According to rigid-ion Morse (force field), O8Sn3Zr (No. 121) has an average volume per atom of 11.4 A^3/atom.